Computed values

orthorhombic Mg₆Zn₅Ga (Cmmm) by r2SCAN => reflectance (450 nm) 76 %, reflectance (550 nm) 76 %, reflectance (633 nm) 90 %, reflectance (650 nm) 91 %
tetragonal Sc₃Ag₂ (I4/mmm) by r2SCAN => reflectance (450 nm) 40 %, reflectance (550 nm) 48 %, reflectance (633 nm) 50 %, reflectance (650 nm) 49 %
orthorhombic Sc₂Pt₄GaAl (Amm2) by r2SCAN => reflectance (450 nm) 46 %, reflectance (550 nm) 50 %, reflectance (633 nm) 50 %, reflectance (650 nm) 51 %
L12 LiAl₃ by r2SCAN => reflectance (450 nm) 80 %, reflectance (550 nm) 75 %, reflectance (633 nm) 75 %, reflectance (650 nm) 74 %
tetragonal Mg₄IrIn₃ (P4/mmm) by r2SCAN => reflectance (450 nm) 74 %, reflectance (550 nm) 73 %, reflectance (633 nm) 79 %, reflectance (650 nm) 79 %
orthorhombic HfPdGa₂ (Cmcm) by r2SCAN => reflectance (450 nm) 50 %, reflectance (550 nm) 51 %, reflectance (633 nm) 54 %, reflectance (650 nm) 54 %
monoclinic Y₄SiI₅ (C2/m) by r2SCAN+rVV10 => reflectance (450 nm) 19 %, reflectance (550 nm) 29 %, reflectance (633 nm) 29 %, reflectance (650 nm) 29 %
tetragonal Y₂ScAu₃ (P4/mmm) by r2SCAN => reflectance (450 nm) 29 %, reflectance (550 nm) 35 %, reflectance (633 nm) 50 %, reflectance (650 nm) 54 %